First-principles data

bcc Mo(110)/tetragonal Sn(100) interface
functional: r²SCAN+rVV10
work of separation per unit area: 3.24 J m⁻²
minimum atom–atom distance between film and substrate: 2.77 angstrom
interfacial contact potential: 0.593 eV

Pm-3m TiTc(111) on Pm-3m NdB6(111)
functional: r²SCAN+rVV10
work of separation per unit area: 3.13 J m⁻²
minimum atom–atom distance between film and substrate: 1.98 angstrom
interfacial contact potential: 0.202 eV